At the PBE level, Li8HfO6 (R-3) (-1% biaxial strain in the (0001) plane) (remark: doubtful) shows an electron effective mass of 1.57 m_e.

At the PBEsol level, SnC (P63mc) (+3% biaxial strain in the (0001) plane) shows a volume of 16.6 Å³/atom.

At the PBEsol level, tetragonal ordered Hf₀.₅Zr₀.₅O₂ (#119) shows a lattice constant a of 3.980 Å, a lattice constant c of 10.57 Å, a density of 6.617 g/cm³, a mean distance to the nearest neighbour of 2.055 Å and a shortest distance from Zr to another atom of 2.059 Å.

According to PBE, monoclinic ordered Hf₀.₅Zr₀.₅S₂ (#12) (ε_biax = +1% in the (100) plane) has a calculated band gap of 0.81 eV.

At the GFN1-xTB (tight binding) level, monoclinic ordered W₀.₅Mo₀.₅SSe (#6) (ε_biax = +1.5% in the (001) plane) shows a hole mass (harmonic mean over directions) of 0.560 m_e, an energy relative to the unstrained cell of 4.799 meV/atom and a mean in-plane stress, positive in tension of 2.774 GPa.

According to SevenNet-l3i5 (machine-learned potential), rhombohedral GaScMgO₄ (#160) has a lowest optical phonon at the zone centre (negative if imaginary) of 116.2 cm⁻¹.

At the PBEsol level, tetragonal TaAlSr₂O₆ (#123) shows a volume of 12.0 Å³/atom.

According to r2SCAN, tetragonal BiMn₂SrO₆ (#107) (-1.2% uniaxial strain parallel to [100]) has a density of states within about 0.2 eV of the Fermi level of 0.111 states/eV per atom, a spin polarisation near the Fermi level of 100 %, a largest spin moment on one atom of 2.955 μB, an energy relative to the unstrained cell of 1.217 meV/atom and a uniaxial stress, positive in tension of -2.996 GPa.